- tetragonal CaPbTi$_{2}$O$_{6}$ [P4mm], at p = 5 GPa: GGA-PBE calculated E$_{g}$^dir 2.712 eV
- hexagonal ZrNbN$_{2}$ [P$\bar{6}$]: GGA-PBEsol density 7.381 g/cc, mean nearest-neighbour (NN) spacing 2.155 Å, a-axis length 5.285 Å, length of lattice vector c 5.918 Å, average Nb-site bond length (6 nearest neighbors) 2.172 Å
- orthorhombic SnSiO$_{4}$ [Fmmm]: rigid-ion Morse (force field) B$_{0}$ 89 GPa
- Sb2Se2Te [R-3m], -1% biaxial strain in the (0001) plane: PBE+D3(BJ) (remark: without LO-TO splitting) maximum zone-center phonon frequency (no LO-TO splitting) 197 cm-1